r²SCAN gives a CsCl-type NiAl bicrystal with Mn-for-Ni substitution at its Σ5 (210)[001] symmetric tilt boundary (boundary loaded with 1.36 solute atoms per nm²) (remark: not checked against measurements) a ΔE_seg, most stable site, referenced to the like site in bulk NiAl (negative for binding) of -0.54 eV.